Calculated properties

* Ga2 O7 Ti2 (P2$_{1}$/c, #14): r2SCAN (on a learned potential's structures, which DFT didn't relax again where its forces were small, with any size correction from that potential's own relaxations) migration barrier for interstitial H in all three directions 1.189 eV
* In2 Mg1 N2 (R-3m, #166): HSE06 calculated band gap 1.05 eV
* CaBe2Ge2-type LaNi$_{2}$As$_{2}$, (112) facet: RPBE (remark: on (112), next to La and Ni) energy of H2's fragments side by side in RPBE 0.01 eV
* B2 Ir1 V2 (Pnnm, #58): r2SCAN volume 10.1 Å³/atom
* O5 Pb3 Ti1 (P4mm, #99): HSE06 energy of formation -1.69 eV/atom
* B6 In1 O18 Sr6 Y1 (R-3, #148): HSE06 volume 12.7 Å³/atom
* S5 Sn2 Tl2 (C2/c, #15): HSE06 calculated band gap 2.12 eV; vs observed: band gap 1.17 eV
* Be1 Se4 Zn3 (P-43m, #215): DD-r2SCANH with spin-orbit coupling calculated band gap 3.32 eV